First-principles data

r2SCAN meta-GGA gives oxygen vacancy (V_O) close to the interface between amorphous HfO2 and amorphous In2O3 (d_int = 0.6 Å (in a-In2O3, from interface #1)) (remark: one site in one model; one charge is only metastable; the glass itself may hold the carrier; the same calculation in HSE06 missed its lab check) a thermodynamic transition level ε(+1/0) relative to the valence band maximum of amorphous In2O3 of 1.18 eV.